DFT results

- monoclinic K2TeSe3 (P21/c, no. 14), (001) face, 18.8 Å thick film: DFT-PBEsol ionization potential 5.30 eV
- tetragonal intermetallic CrNi2 (I4/mmm, no. 139): DFT (r2SCAN) mean density of states in a window of roughly ±0.4 eV centred on EF 1.086 states/eV per atom
- rhombohedral lead ruthenium titanium oxide PbRu2TiO6 (R3, no. 146), Sn substitutional on Pb (Sn_Pb), on 1 of 4 sublattice sites: r²SCAN+rVV10 mean density of states in a window of roughly ±0.4 eV centred on EF 0.354 states/eV per atom, DOS spin polarization near EF -58.75 %, M_tot per cell 6 Bohr magnetons, largest single-site spin moment (m_max) 0.834 Bohr magnetons
- monoclinic GeNO2 (Pm, no. 6), neutral N vacancy (V_N) (site 1 of 2), supercell of 32 atoms: r²SCAN+D3(BJ) mean outward displacement of first-shell atoms from the defect site 0.249 Å, maximum displacement of a host atom from its unrelaxed position 0.361 Å
- tetragonal iridium silicide Ir3Si (I4/mcm, no. 140), Co substitutional on Si (Co_Si), on 1 of 8 sublattice sites: DFT-PBEsol substitutional energy 2.86 eV
- Pb2GeBr6 (P-31m), neutral Ar interstitial, 27-atom cell: GW (G₀W₀@r²SCAN) computed max. energy gap near EF 3.092 eV, computed gap between the highest occupied and lowest unoccupied levels 3.092 eV
- orthorhombic Al2InGaP3Sb (Amm2, no. 38): DFT (r2SCAN) harmonic mean of the directional hole effective masses 0.210 m0, arithmetic mean of the Voigt and Reuss shear moduli 41.84 GPa, polycrystalline Young's modulus (Hill) 105.5 GPa, energy of mixing ΔE_mix (reference states: In3GaP3Sb and Al3GaP3Sb, both in space group Amm2) -10.09 meV per atom, Poisson's ratio (Voigt–Reuss–Hill average) 0.261, Vickers hardness (empirical model) 6.318 GPa
- tetragonal palladium copper arsenide Pd7CuAs2 (I4/mmm, no. 139): PET-OMAD-S (machine-learned potential) arithmetic mean of the Voigt and Reuss shear moduli 48.00 GPa, polycrystalline Young's modulus (Hill) 131.2 GPa, C11 219.9 GPa, C12 123.6 GPa, C13 147.2 GPa, C33 196.9 GPa
- tetragonal intermetallic La2Pt3Ga4Al (P-4m2, no. 115), Ba substitutional on La (Ba_La), on 1 of 8 sublattice sites: DFT (r2SCAN) substitutional energy 1.23 eV
- Zn4SeTeS2 (Cm): DFT-PBEsol (remark: doubtful) static dielectric constant 10.1
- monoclinic intermetallic Mg2Au3Ag4 (C2/m, no. 12), (100) face, 8.7 Å thick film: HSE12s+SOC computed band-gap energy 0.00 eV
- trigonal intermetallic CoAg (P3m1, no. 156), (11-20) face, 6.7 Å thick film: DFT-PBEsol computed band-gap energy 0.00 eV
- PdHg (P213), (001) surface, 13.0 Å film: hybrid DFT (HSE06) (remark: doubtful: it includes the strain energy of another functional's geometry) E_surf 0.70 J m-2
- La4B2O2N3 (Cm): SevenNet-l3i5 (machine-learned potential) compression modulus 135 GPa
- orthorhombic rubidium manganese selenide Rb2MnSe2 (Ibam, no. 72), Na substitutional on Rb (Na_Rb), on 1 of 12 sublattice sites: hybrid DFT (HSE06) (remark: not the ground state) a-axis lattice constant 7.317 Å, lattice constant b 13.73 Å, c 6.683 Å, ⟨dNN⟩ (dopant site, 10-fold coordination) 3.612 Å, change in cell volume per atom -1.532 %
- monoclinic Ni5S5O3 (Cm, no. 8): DFT (r2SCAN) avg. distance from O to its 3 NNs 1.931 Å, avg. distance from S to its 3 NNs 2.231 Å
- tetragonal potassium lithium scandium chloride K2LiScCl6 (I4/m, no. 87): MACE-MPA-0+D3(BJ) (machine-learned potential) E_f -2.27 eV per atom
- LaB2C (R-3m), Y substituting for La (3-fold site), 1 in 6: DFT (r2SCAN) substitutional energy -0.31 eV
- iron germanide Fe2Ge, slab model of the (10-10) surface, about 11 Å thick, with nickel in place of the outermost iron: HSE12s computed band-gap energy 0.00 eV
- monoclinic MgZn3SeTe3 (Cm, no. 8), (010) face, 4.3 Å thick film: DFT-PBEsol E_surf 0.26 J m-2
- monoclinic rhodium platinum telluride Rh3PtTe8 (C2/m, no. 12), neutral B interstitial (B_i), supercell of 36 atoms: hybrid DFT (HSE06) mean density of states in a window of roughly ±0.4 eV centred on EF 0.288 states/eV per atom
- tetragonal intermetallic Ti3VMn4 (P4/mmm, no. 123), neutral vanadium antisite on the Ti site (site 1 of 2), supercell of 32 atoms: DFT-PBEsol (remark: doubtful: the average over energy may be far from the value at the Fermi level itself, and can even change the other way) mean density of states in a window of roughly ±0.4 eV centred on EF 0.919 states/eV per atom
- YFeF6 (Fm-3m), (001) surface, 4.1 Å film: hybrid DFT (HSE06) ionization potential 8.44 eV
- chalcopyrite copper aluminium diselenide, Ti substitutional on Cu (Ti_Cu), on 1 of 10 sublattice sites: DFT (r2SCAN) (remark: doubtful) substitutional energy 0.85 eV
- rhombohedral Cu2Cr3AsS8 (R-3m, no. 166), neutral H interstitial (H_i), supercell of 28 atoms: DFT (LDA) mean density of states in a window of roughly ±0.4 eV centred on EF 0.323 states/eV per atom, DOS spin polarization near EF 63.13 %, M_tot per cell 15.24 Bohr magnetons, largest single-site spin moment (m_max) 2.981 Bohr magnetons
- hexagonal intermetallic PdAuAg6 (P-6m2, no. 187): r²SCAN+SOC mean density of states in a window of roughly ±0.4 eV centred on EF 0.251 states/eV per atom
- monoclinic CaSnAs2O8 (C2/m, no. 12), neutral O vacancy (V_O) (site 3 of 3), supercell of 48 atoms: hybrid DFT (HSE06) mean outward displacement of first-shell atoms from the defect site -0.419 Å, maximum displacement of a host atom from its unrelaxed position 0.756 Å
- tetragonal intermetallic Rh4Co5 (I4/mmm, no. 139): rMS-RPBEl (remark: doubtful: it includes the strain energy of another functional's geometry) E_f 0.04 eV per atom
- hexagonal hafnium chromium silicide Hf2Cr3Si (P63/mmc, no. 194), Nb substitutional on Hf (Nb_Hf), on 1 of 12 sublattice sites: DFT (r2SCAN) mean density of states in a window of roughly ±0.4 eV centred on EF 0.841 states/eV per atom
- Ta2CoAl3 (P63/mmc): DFT-PBEsol volume 14.4 A^3/atom
- monoclinic Sn2SSeTe2 (C2/m, no. 12), neutral Se antisite on the Sn site (Se_Sn) (next to 2 S, 2 Se and 2 Te), 36-atom cell, chemical potentials of the pure elements: DFT (r2SCAN) defect formation enthalpy ΔHf 1.90 eV
- trigonal W2TiSiC4 (P3m1, no. 156), (11-20) face, 6.4 Å thick film: optPBE-vdW (remark: doubtful: the cells may differ in a second way, such as a distortion that only some of them made, so their differences needn't come from the stated change) E_vac − EF 4.72 eV